Simulation summary

GFN1-xTB (tight binding) predicts that a 2D form of W2MoS6 (uniaxial Δa/a0 = +4.8%, with a the shortest lattice vector) has a mean electron mass of 0.48 m_e.